Calculated properties

r2SCAN meta-GGA run on hexagonal La2OSeF2 in #176 finished: electron effective mass for density of states calculations = 1.1 m_0, 300 K effective density of conduction-band states NC = 2.9e+19 cm^-3, spacing of the two lowest CBs = 0.11 eV, hole mass = 2.1 m_0, valence band DOS mass = 2.4 m_0, effective density of states in the valence band at room temperature = 9.6e+19 cm^-3
r²SCAN+rVV10 run on cubic KAt in #225 finished: electron effective mass for density of states calculations = 0.27 m_0, 300 K effective density of conduction-band states NC = 3.5e+18 cm^-3, spacing of the two lowest CBs = 2.86 eV, hole mass = 2.0 m_0, valence band DOS mass = 3.6 m_0, effective density of states in the valence band at room temperature = 1.7e+20 cm^-3
r²SCAN+rVV10 run on orthorhombic Cs2BeSe2 in #65 finished: electron effective mass for density of states calculations = 0.82 m_0, 300 K effective density of conduction-band states NC = 1.9e+19 cm^-3, spacing of the two lowest CBs = 0.08 eV, hole mass = 1.5 m_0, valence band DOS mass = 2.2 m_0, effective density of states in the valence band at room temperature = 8.3e+19 cm^-3
r²SCAN+rVV10 run on monoclinic RbCaZnBr5 in #15 finished: electron effective mass for density of states calculations = 0.41 m_0, 300 K effective density of conduction-band states NC = 6.6e+18 cm^-3, spacing of the two lowest CBs = 0.72 eV, hole mass = 2.8 m_0, valence band DOS mass = 2.7 m_0, effective density of states in the valence band at room temperature = 1.1e+20 cm^-3
r2SCAN meta-GGA run on rhombohedral Bi2CdPtO6 in #146 finished: electron effective mass for density of states calculations = 1.4 m_0, 300 K effective density of conduction-band states NC = 4.1e+19 cm^-3, spacing of the two lowest CBs = 1.50 eV, hole mass = 2.3 m_0, valence band DOS mass = 6.1 m_0, effective density of states in the valence band at room temperature = 3.8e+20 cm^-3
r²SCAN+rVV10 run on triclinic C9H6N2O5 in #2 finished: electron effective mass for density of states calculations = 6.6 m_0, 300 K effective density of conduction-band states NC = 4.2e+20 cm^-3, spacing of the two lowest CBs = 0.22 eV, hole mass = 8.3 m_0, valence band DOS mass = 8.4 m_0, effective density of states in the valence band at room temperature = 6.1e+20 cm^-3
r2SCAN meta-GGA run on orthorhombic BaCaAl4O8 in #44 finished: electron effective mass for density of states calculations = 0.42 m_0, 300 K effective density of conduction-band states NC = 6.9e+18 cm^-3, spacing of the two lowest CBs = 1.76 eV, hole mass = 5.7 m_0, valence band DOS mass = 12 m_0, effective density of states in the valence band at room temperature = 1.1e+21 cm^-3
r²SCAN+rVV10 run on trigonal CsLiOsCl6 in #149 finished: electron effective mass for density of states calculations = 6.2 m_0, 300 K effective density of conduction-band states NC = 3.9e+20 cm^-3, splitting between the lowest CB and the next like-spin CB = 0.01 eV, spin splitting between the conduction band edges = 1.93 eV, hole mass = 11 m_0, valence band DOS mass = 7.1 m_0
r²SCAN+rVV10 run on monoclinic KInPu2Cl8 in #10 finished: electron effective mass for density of states calculations = 7.5 m_0, 300 K effective density of conduction-band states NC = 5.1e+20 cm^-3, splitting between the lowest CB and the next like-spin CB = 0.00 eV, spin splitting between the conduction band edges = 1.63 eV, hole mass = 3.3 m_0, valence band DOS mass = 2.5 m_0
r2SCAN meta-GGA run on BiScO3 in R3m finished: electron effective mass for density of states calculations = 1.1 m_0, 300 K effective density of conduction-band states NC = 2.7e+19 cm^-3, spacing of the two lowest CBs = 1.84 eV, hole mass = 1.7 m_0, valence band DOS mass = 1.8 m_0, effective density of states in the valence band at room temperature = 6e+19 cm^-3
r2SCAN meta-GGA run on orthorhombic Na2NHSO3 in #56 finished: electron effective mass for density of states calculations = 0.76 m_0, 300 K effective density of conduction-band states NC = 1.7e+19 cm^-3, spacing of the two lowest CBs = 0.10 eV, hole mass = 13 m_0, valence band DOS mass = 8.7 m_0, effective density of states in the valence band at room temperature = 6.5e+20 cm^-3
r2SCAN meta-GGA run on Sr10CuRu4O20 in I4/m finished: electron effective mass for density of states calculations = 5.3 m_0, 300 K effective density of conduction-band states NC = 3e+20 cm^-3, splitting between the lowest CB and the next like-spin CB = 0.09 eV, spin splitting between the conduction band edges = 0.03 eV, hole mass = 8.3 m_0, valence band DOS mass = 9.5 m_0